Crystal  Case  Functional  Remark  Result
a free-standing (100) film of 6 cation layers cut from polar orthorhombic (Pca21) HfO2  polar axis c, 1×2 cell, bare, doped with 2 Al for Hf and 1 O vacancy per 51 Å² cell, dopants in the second cation layer  r²SCAN+rVV10  not checked against measurements; the doped film is only metastable  solution energy (taking up corundum and giving off monoclinic HfO2) 0.812 eV per Al; change on doping in the vacuum-level step (face near the dopants minus far face) -0.08 eV
free-standing (100) slab of polar orthorhombic (Pca21) ZrO2 with 6 cation layers  polar axis c, 1×2 cell, bare, doped with 2 Al for Zr and 1 O vacancy per 51 Å² cell, dopants in the middle layers  PBEsol on r²SCAN+rVV10 geometries  not checked against measurements; includes the doped film's leaving its phase  solution energy (taking up corundum and giving off monoclinic ZrO2) 0.645 eV per Al; magnitude of the change on doping in the vacuum-level step 0.22 eV